[r²SCAN+U] monoclinic Na2MnRuO6 (space group P21/c): nearest neighbours (Mn–O) = 1.88 Å, nearest neighbours (Ru–O) = 1.90 Å, nearest neighbours (Na–O) = 2.29 Å
[r²SCAN+SOC] orthorhombic CaAu2GeS4 (space group I222): r2SCAN gap with the coupling = 1.16 eV
[r²SCAN+rVV10] Pd2TeSe6 (space group P-31m): states at Fermi level with spin-orbit coupling = 0.41 per eV per atom
[HSE06] hexagonal Y5Sn3P (space group P63/mcm): calculated band gap = 0.00 eV